First-principles data

rhombohedral RhScH6 in R-3m was studied in PET-OMAD-S (machine-learned potential), where its bulk modulus equals 87 GPa. Within MACE-MPA-0 (machine-learned potential), monoclinic SnAu2Ag3 in C2 is found to have a bulk modulus of 80 GPa. In3AlAsSb3 in Amm2 was studied in PET-MAD-S 1.6 (machine-learned potential), where its bulk modulus equals 47 GPa. Within HSE06, tetragonal Ni2YBaSi2 in P4mm (remark: doubtful: it relaxed to a cell whose proportions differ from the given one's by over 8%) is found to have a bulk modulus of 29 GPa. tetragonal InAuTe2 in I-42d was studied in MACE-MPA-0 (machine-learned potential), where its bulk modulus equals 43 GPa. Mo3Rh in Pm-3n was studied in r2SCAN, where its bulk modulus equals 280 GPa. orthorhombic ordered Sc0.625Al0.375N in Pmmm was studied in PET-OMAD-S (machine-learned potential), where its bulk modulus equals 215 GPa. Within EAM (force field), orthorhombic Al5Ag3 in Fmm2 is found to have a bulk modulus of 103 GPa. B2AlInPAs3 in Cm was studied in SevenNet-0 (machine-learned potential), where its bulk modulus equals 68 GPa. Within rVV10, monoclinic Sn2Ge2STe3 in Pm is found to have a bulk modulus of 25 GPa. B2 AlSc was studied in PBEsol, where its bulk modulus equals 82 GPa. Within PBEsol, W4TiC5 in Amm2 is found to have a bulk modulus of 360 GPa. Within PET-OMAD-S (machine-learned potential), tetragonal ordered Hf0.5Zr0.5Au in P4mm is found to have a bulk modulus of 137 GPa. Within PET-MAD-S 1.6 (machine-learned potential), monoclinic MgBa2B2S6 in C2/m is found to have a bulk modulus of 44 GPa. rhombohedral AuFeF6 in R-3 was studied in PBEsol, where its bulk modulus equals 16 GPa. Within r2SCAN, tetragonal SnV4Zr4Ge3 in I4mm is found to have a bulk modulus of 149 GPa. Within PBEsol, orthorhombic PtV5 in Cmmm is found to have a bulk modulus of 228 GPa. Within MACE-MPA-0 (machine-learned potential), tetragonal GaAlMnTi in I4/mmm is found to have a bulk modulus of 121 GPa. Within PBEsol, ScPdAu4 in C2/m is found to have a bulk modulus of 164 GPa. Within PBEsol, orthorhombic Mo3ZrCN3 in Amm2 is found to have a bulk modulus of 306 GPa. monoclinic SiCO2Cl in C2/m was studied in SevenNet-0 (machine-learned potential), where its bulk modulus equals 7 GPa. Within HISS+SOC, monoclinic AlGaK2O4 in P2/m is found to have a bulk modulus of 140 GPa. Within PBEsol, trigonal PbBaBO3Br in P3 is found to have a bulk modulus of 25 GPa. Within EAM (force field), orthorhombic Pd4CoFeTa2 in Cmmm (remark: doubtful: it relaxed to a cell whose proportions differ from the given one's by over 8%) is found to have a bulk modulus of 224 GPa. Within PET-OMat-S (machine-learned potential), tetragonal Ga2InAu in P4/mmm is found to have a bulk modulus of 44 GPa. rhombohedral Zn3HgSe3Te in R3m was studied in Stillinger-Weber (force field), where its bulk modulus equals 66 GPa. ScHf3Zr2 in P-62m was studied in PET-OMat-S (machine-learned potential), where its bulk modulus equals 94 GPa. Within PET-MAD-S 1.6 (machine-learned potential), CuAsSe in P-3m1 is found to have a bulk modulus of 67 GPa. Mg3Cd3S4Se2 in P4mm was studied in PET-OMat-S (machine-learned potential), where its bulk modulus equals 66 GPa. Within PET-OMat-S (machine-learned potential), tetragonal SrSiAs2 in I-42d is found to have a bulk modulus of 43 GPa. Within PBEsol, tetragonal PdRuGe2 in P4/mmm is found to have a bulk modulus of 183 GPa. tetragonal Zn2NiCo in P4/mmm was studied in PBEsol, where its bulk modulus equals 181 GPa.